Computed values

[DFT-r2SCAN] MgNiPtZn (space group F-43m): ρ = 10.43 g/cm^3, average distance from each atom to its closest neighbor = 2.609 angstrom, a-axis lattice constant = 6.024 angstrom, Ni-site bond length averaged over the 8 nearest neighbours = 2.609 angstrom
[DFT-r2SCAN] K2AcSbS4 (space group P2/m): ρ = 4.010 g/cm^3, average distance from each atom to its closest neighbor = 2.948 angstrom, a-axis lattice constant = 7.348 angstrom, lattice constant b = 4.252 angstrom, c = 7.756 angstrom, conventional unit-cell parameter β = 108.4 deg
[DFT-r2SCAN] Ru2Ge (space group P-62m): ρ = 10.67 g/cm^3, average distance from each atom to its closest neighbor = 2.423 angstrom, a-axis lattice constant = 6.197 angstrom, c = 3.858 angstrom, average distance from the Ru site to its first coordination shell = 2.694 angstrom
[DFT-HSE06] Cs2SrMnI4Br2 (space group I4/mmm): ρ = 4.142 g/cm^3, average distance from each atom to its closest neighbor = 3.107 angstrom, a-axis lattice constant = 8.755 angstrom, c = 11.25 angstrom, average bond length from Br to its 2 closest atoms = 2.813 angstrom, average bond length from I to its 2 closest atoms = 3.095 angstrom
[DFT-r2SCAN] beta-AgMgSb (space group P4/nmm): ρ = 6.236 g/cm^3, average distance from each atom to its closest neighbor = 2.901 angstrom, average bond length from Ag to its 9 closest atoms = 3.054 angstrom
[DFT-r2SCAN] RuPt5 (space group C2/m): ρ = 19.89 g/cm^3, average distance from each atom to its closest neighbor = 2.729 angstrom, a-axis lattice constant = 9.162 angstrom, lattice constant b = 2.757 angstrom, c = 7.870 angstrom, conventional unit-cell parameter β = 115.2 deg
[DFT-HSE06] Li3MoSe3F3 (space group R3): ρ = 4.045 g/cm^3, average distance from each atom to its closest neighbor = 2.112 angstrom, a-axis lattice constant = 5.685 angstrom, c = 18.07 angstrom, average distance from the Se site to its first coordination shell = 2.274 angstrom
[DFT-r2SCAN] ordered Zr0.75Ti0.25O2 (space group P-43m), (001) biaxial strain, ε = +0.8%: ρ = 5.644 g/cm^3, average distance from each atom to its closest neighbor = 1.998 angstrom, shortest O nearest-neighbour distance = 1.859 angstrom, maximum first-shell bond length around oxygen = 2.117 angstrom, strain component in the direction normal to (001) = -0.575 %
[DFT-HSE06] InScGe2O7 (space group C2): ρ = 4.952 g/cm^3, average distance from each atom to its closest neighbor = 1.808 angstrom, a-axis lattice constant = 6.633 angstrom, lattice constant b = 8.772 angstrom, c = 4.932 angstrom, conventional unit-cell parameter β = 102.9 deg
[DFT-r2SCAN] RuAl5 (space group P2/m): ρ = 4.391 g/cm^3, average distance from each atom to its closest neighbor = 2.647 angstrom, a-axis lattice constant = 4.635 angstrom, lattice constant b = 2.932 angstrom, c = 6.565 angstrom, conventional unit-cell parameter β = 90.55 deg
[DFT-r2SCAN] In2GaBSb2P2 (space group Pmm2): ρ = 5.247 g/cm^3, average distance from each atom to its closest neighbor = 2.366 angstrom, a-axis lattice constant = 3.980 angstrom, lattice constant b = 8.221 angstrom, c = 5.953 angstrom, average Sb nearest-neighbor distance = 2.289 angstrom
[DFT-HSE06] Rb2PbAs2 (space group Ibam): ρ = 4.527 g/cm^3, average distance from each atom to its closest neighbor = 3.059 angstrom, a-axis lattice constant = 7.590 angstrom, lattice constant b = 14.15 angstrom, c = 7.211 angstrom, average bond length from Pb to its 4 closest atoms = 2.724 angstrom
[r2SCAN+D3(BJ)] HfV2SSe5 (space group P3m1): ρ = 6.087 g/cm^3, average distance from each atom to its closest neighbor = 2.526 angstrom, a-axis lattice constant = 3.522 angstrom, c = 17.97 angstrom, V-site bond length averaged over the 6 nearest neighbours = 2.516 angstrom
[DFT-r2SCAN] BaIr2Cu (space group R3m): ρ = 10.69 g/cm^3, average distance from each atom to its closest neighbor = 2.660 angstrom, a-axis lattice constant = 4.360 angstrom, c = 16.57 angstrom, Cu-site bond length averaged over the 6 nearest neighbours = 2.571 angstrom
[DFT-r2SCAN] CaLaIrCu (space group Amm2): ρ = 7.673 g/cm^3, average distance from each atom to its closest neighbor = 2.795 angstrom, a-axis lattice constant = 4.121 angstrom, lattice constant b = 4.090 angstrom, c = 11.16 angstrom, Cu-site bond length averaged over the 2 nearest neighbours = 2.583 angstrom
[DFT-PBEsol] Rb2LiIrCl6 (space group I4/m): ρ = 4.101 g/cm^3, average distance from each atom to its closest neighbor = 2.576 angstrom, a-axis lattice constant = 6.929 angstrom, c = 9.831 angstrom, Li-site bond length averaged over the 6 nearest neighbours = 2.565 angstrom